First-principles data

Calculations on the (11-20) surface of TlCoBiCl6 [P312] (10.0 Å film) with r2SCAN+rVV10 yield a magnetic moment per atom of 0.33 μB/atom.
With SevenNet-l3i5 (machine-learned potential), we obtain for triclinic Co3NiPt4 [P1] a volume per atom of 13.4 A^3/atom.
With r2SCAN+rVV10, we obtain for orthorhombic Mo4CdGeC2 [Amm2] a DOS near EF (about ±0.4 eV) of 0.499 states/eV per atom.
With DFT (r2SCAN), we obtain for the (11-20) surface of AgCuAl4 [P3m1] (8.5 Å film) a γ_surf of 1.10 J/m^2.
With EAM (force field), we obtain for tetragonal Ta5W4 [I4/mmm] a compression modulus of 236 GPa.
With DFT (LDA), we obtain for the tetragonal Zr3Ti2N5(1 1 0) surface [I4/mmm] (8.9 Å thick film) a DOS near EF (about ±0.2 eV) of 0.429 states/eV per atom.
Calculations on the point defect Cl_S (site 2 of 2) in monoclinic sodium orthothioborate [C2/c] (1-in-12 replacement) with HLE16 yield a net spin magnetic moment per cell of 1.004 μB and a maximum atom-resolved spin moment of 0.443 μB.
With hybrid DFT (HSE06), we obtain for Au5Sn2Sb2 [C2/m] (remark: doubtful: it includes the strain energy of another functional's geometry) a formation energy of 0.01 eV/atom.